{"formula": "a shorted capacitor of wurtzite Al0.67Sc0.33N (0001) between Mo(110) electrodes", "case": "8 cation planes thick, ordered alloy with zigzag chains of the rarer cation, bcc Mo strained to fit the film, single domain, with Y in place of all the outermost cations at its top interface, polarized toward the top interface, at the interface that the polarization points away from", "xc": "r2SCAN+rVV10", "remark": "not checked against measurements; an interface reacted", "areal density of contacts from the film's Sc to the electrode's Mo [per nm²]": 15.7, "shortest length of contacts from the film's Sc to the electrode's Mo [Å]": 2.75, "mean length of contacts from the film's Sc to the electrode's Mo [Å]": 3.29}